First-principles data

formula  space group  case  method  remark  ω_max(Γ) [cm^-1]
tetragonal LaCu2BiO2Se2  P4mm, #99  +1% biaxial strain in the (100) plane  PBEsol  without LO-TO splitting  419
orthorhombic EuMnSbF  Pmmn, #59  at 1.5 GPa  r²SCAN  without LO-TO splitting  266
HfTi4S3Se7  P3m1  on the lattice of HfSn4S3Se7  r2SCAN+D3(BJ)  without LO-TO splitting  300
orthorhombic Hf4BN  Cmmm, #65  -  PBEsol  without LO-TO splitting  625